Calculated properties

At the PBEsol level, SnGe [C2/m] shows a formation energy of 0.08 eV per atom. At the r²SCAN level, a sheet of Hf2Zr2VSe10 [C2/m] (1 layer) (remark: doubtful: it includes the strain energy of another functional's geometry) shows a formation energy of -1.37 eV per atom. According to HSE06, monoclinic BaSrSnTe3 [C2] has a formation energy of -1.38 eV per atom. According to PBEsol, Pt8SeS7 [P1] has a formation energy of -0.42 eV per atom.